crystal & space group & method & superconducting temperature by isotropic Eliashberg theory [K] \\
\hline
AlB2-type B$_{2}$V & P6/mmm & isotropic Eliashberg theory in r2SCAN & 0.0 \\